Computed values

Calculations on an N vacancy near the interface of SiO2 on Si3N4 (0.7 Å into the amorphous Si3N4 from interface 1) with TASK (remark: one site in one model; a metastable level in HSE06; the defect moves or rebonds away from this site; the same calculation in HSE06 missed its lab check) yield a (+1/0) charge transition level above the VBM of amorphous Si3N4 of 2.62 eV.
With TASK, we obtain for an N vacancy near the interface of amorphous Al2O3 on amorphous Si3N4 (1.2 Å into the amorphous Si3N4 from interface 2, at a site bonded to 3 Si) (remark: one site in one model; the defect moves or rebonds away from this site; the same calculation in HSE06 missed its lab check) a (+1/-1) charge transition level above the VBM of amorphous Si3N4 of 1.95 eV.